Compound  Space group  Case  Method  Energy quantum of the softest of the three localised bromine vibrations with the host held fixed [meV]  ħω_2 of Br in the frozen host (ω1 ≤ ω2 ≤ ω3) [meV]  Vibrational quantum hν of Br in a rigid host (stiffest of three modes) [meV]
tungsten mononitride  Pm-3m  Br diffusing interstitially, at rest Br takes a site of N and pushes that atom out, at the highest saddle for diffusion in three dimensions, Br next to 5 N and 2 W  r2SCAN  23  25  33